DFT results

crystal & method & remark & electronic reaction energy [eV] & reaction free energy with each gas at 1 bar (200 °C) [eV] & reaction free energy with each gas at 1 bar (300 °C) [eV] & reaction free energy with each gas at 1 bar (400 °C) [eV] \\
\hline
reaction TiCl4(g) + 2 (CH3)3CNH2(g) → TiN(s) + CH3C(CH2)CH3(g) + CH3C(CH3)NH(g) + CH3(g) + 4 HCl(g) & r2SCAN+rVV10//rev-vdW-DF2 & this method missed its lab check, putting depositions too far uphill & 5.68 & 2.22 & 1.64 & 1.05 \\